First-principles data

P replacing Al at the coincidence heterointerface of RuAl(110) and the Ta-terminated (0001) face of WC-prototype TaN (substitution at the most compressed Al site, coverage one solute per 1.51 nm², 6 and 10 surface cells matched, relative rotation 24.7°, TaN strained 1.6% and -0.5%) was studied in r²SCAN (remark: not checked against measurements; an idealized interface, with no sites tried inside the TaN), where its ΔE_seg from a substitutional site in bulk RuAl (negative = attractive) equals 0.45 eV.

Within r²SCAN, Co on the Ru site at the coincidence interface between RuAl(110) and N-terminated TiN(111) (solute coverage 1 atom per 1.64 nm², 13:21 coincidence cell, 11.3° rotation, TiN strained 1.7% and -1.2%) (remark: not checked against measurements; an idealized interface, with no sites tried inside the TiN) is found to have a lowest segregation energy, referenced to a substitutional site in bulk RuAl (negative values favour segregation) of -0.61 eV.

Within r²SCAN, Cu_Ru at the Σ5 (210)[001] STGB of CsCl-type RuAl (one segregated atom for every 1.19 nm² of boundary) (remark: not checked against measurements) is found to have a lowest segregation energy, referenced to a substitutional site in bulk RuAl (negative values favour segregation) of 0.05 eV.